DFT results

Ta3Nb5Au2 in Amm2 / LDA (remark: doubtful: it includes the strain energy of another functional's geometry) / mixing energy relative to Ta4Au and Nb4Au in the Fmmm structure: -3.465 meV/atom
TaNb3Au in Cmmm / LDA (remark: doubtful: it includes the strain energy of another functional's geometry) / mixing energy relative to Ta4Au and Nb4Au in the Fmmm structure: -7.802 meV/atom